* B2 RuZr: linear response in r2SCAN electron-phonon coupling constant 0.16
* Zr$_{5}$O$_{2}$ in C2/c, no. 15: r2SCAN magnetization M 0.00 μ_B/atom